Simulation summary

compound, method, remark, minimum energy thermochemically required for the reaction at 0 K [eV]
gas-phase dissociative ionization e⁻ + Hf(iPr)Cl3 → HfCl3⁺ + iPr + 2 e⁻, r²SCAN-D4//ωB97X-D3(BJ), not checked against measurements, 10.59
the gas-phase dissociative electron attachment e⁻ + AsMe2(iPr) → AsMe(iPr)⁻ + CH3, PBE0-D3(BJ)//ωB97X-D3(BJ), not checked against measurements, 2.00
gas-phase ion-pair formation e⁻ + InMe(NCO) → InMe⁺ + NCO⁻ + e⁻, ωB97M-V//ωB97X-D3(BJ), not checked against measurements, 6.50
gas-phase dissociative electron attachment e⁻ + PHMe2 → PHMe + CH3⁻, B2GP-PLYP-D3(BJ)//ωB97X-D3(BJ), not checked against measurements, 3.02
dissociative electron attachment to gas-phase MoCl5(NH2) forming NH2⁻ and MoCl5, r²SCAN-D4//ωB97X-D3(BJ), not checked against measurements, 1.02
the gas-phase dissociative electron attachment e⁻ + ZrMe3 → ZrMe2 + CH3⁻, r²SCAN-D4//ωB97X-D3(BJ), not checked against measurements; a ground state's spin is unsure, 3.11
gas-phase dissociative electron attachment e⁻ + AlH(SMe) → AlH⁻ + SMe, r²SCAN-D4//ωB97X-D3(BJ), not checked against measurements, 2.24
gas-phase ion-pair formation e⁻ + Sc(MeCp)3 → Sc(MeCp)2⁺ + MeCp⁻ + e⁻, r²SCAN-D4//ωB97X-D3(BJ), not checked against measurements, 6.35
gas-phase ion-pair formation e⁻ + AlH(nPr) → AlH⁻ + nPr⁺ (rearranged) + e⁻, ωB97M-V//ωB97X-D3(BJ), not checked against measurements, 8.66
the gas-phase dissociative ionization e⁻ + Sc(OMe)2 → Sc(OMe) + OCH3⁺ (rearranged) + 2 e⁻, B2GP-PLYP-D3(BJ)//ωB97X-D3(BJ), not checked against measurements; spin-contaminated, 11.88
gas-phase dissociative electron attachment e⁻ + CoCl2(SMe2) → CoCl(SMe2)⁻ (as loosely held pieces) + Cl, r²SCAN-D4//ωB97X-D3(BJ), not checked against measurements; a ground state's spin is unsure, 2.82
gas-phase dissociative ionization e⁻ + AsH2(NHtBu) → AsH(NHtBu)⁺ + H + 2 e⁻, B2GP-PLYP-D3(BJ)//ωB97X-D3(BJ), not checked against measurements, 9.40